Simulation summary

With HSE06 hybrid DFT, we obtain for Sr6As3P in Cm, monoclinic (remark: doubtful: it includes the strain energy of another functional's geometry) an energy relative to the composition-weighted average of Sr3P2 and Sr3As2 in their P-3m1 forms of 1.916 meV atom⁻¹.